First-principles data

α-cristobalite SiO₂ (101) with silanol number αOH = 4.9 nm⁻² (single silanols), surface O atom (bonded to H and Si, and to Al of the adsorbate; level with the adsorbate-free surface's top heavy atom) beside the adsorbed product of the step O-AlMe(OiPr)* + H2O → O-Al(OH)(OiPr)* + CH4 (earlier: AlMe2(OiPr) monomer binds at O-H and loses Me as CH4), coverage 0.61 per nm²
functional: r2SCAN ΔSCF on r2SCAN+rVV10 geometries
remark: its lab check passed, but had no case like this; the product may have lower forms
core-level O 1s binding energy (from the vacuum level of the adsorbate-free surface, calibrated to one measured line): 540.16 eV
core-level O 1s binding-energy shift (relative to the substrate's own line): 2.19 eV
initial-state part of the O 1s shift (relative to the substrate's own line): 1.76 eV
final-state (screening) part of the O 1s shift (relative to the substrate's own line): 0.43 eV